Computed values

reduced-density amorphous InGaZnO₄ (ρ = 5.24 g cm⁻³), Zn atom (bonded to 4 O; 2.94 Å from the defect) at interstitial H (charge -1; as H on metal; nearest metals Ga at 1.6 Å, In at 2.7 Å, Ga at 2.7 Å, Ga at 2.9 Å and Zn at 2.9 Å) by r²SCAN (remark: not checked against measurements; a learned potential made the glass; usually not the lowest form at this charge; without the cell's charged background, about 0.2 eV higher per unit of positive charge; with the core hole its sign may differ) → Zn 1s binding energy shift in the initial-state approximation, relative to the Zn mean in the pristine film 0.16 eV, initial-state Zn 1s core-level binding energy shift relative to the same atom in the defect-free structure -0.04 eV